compound	space group	case	functional	result
FeBi2F8	C2/m	+0.5% biaxial strain in the (001) plane	r2SCAN+rVV10	theoretical electronic band gap 0.94 eV
In5BP5Sb	Pmm2	-	MACE-MPA-0 (machine-learned potential)	mean atomic volume 25.1 Å^3/atom
SnCdBr6	P-3	-	HSE03	theoretical electronic band gap 1.37 eV
GaMnSr	P4/nmm	-	HISS	density of states within about 0.2 eV of the Fermi energy 0.257 states/eV per atom; spin polarisation in the vicinity of the Fermi level 99.75 %; maximum spin magnetic moment on a single atom 4.247 μB